Task: estimate the r2SCAN result for L12 ScRh₃(111) surface (ScRh₃-terminated, with ScRh₃ beneath).
Answer: work function 4.27 eV

Q: What does r2SCAN+rVV10 with HSE06 band edges give for a Si interstitial in chalcopyrite ZnSiSb₂ (in the growth regime where the defect forms most readily)?
A: The formation energy with the Fermi level at midgap is 3.25 eV.